DFT results

At the r2SCAN+U level, Sr6Co3ScO12 (P1) shows a V_zz at the Sc nucleus of -6.59 ×10²¹ V/m², a Sc-site field-gradient asymmetry parameter of 0.03, a modulus of the scandium nuclear quadrupole coupling e²Qq/h of 35.1 MHz and a maximum scandium nuclear quadrupole resonance (NQR) frequency of 7.51 MHz.